Calculated properties

Ni-for-Al substitution at the Σ7 [-111] (321) symmetrical tilt GB of RuAl (CsCl prototype), solute coverage 1.0 atoms/nm² by RPBE (remark: not checked against measurements) => lowest segregation energy relative to the same kind of site in bulk RuAl (negative if bound) -0.29 eV